[DFT-PBE] CoNiAl5 in Cm: density of states within about 0.2 eV of the Fermi energy = 0.516 states/eV per atom
[DFT-r2SCAN] Co3NiGeSi3 in Pm: density of states within about 0.2 eV of the Fermi energy = 0.329 states/eV per atom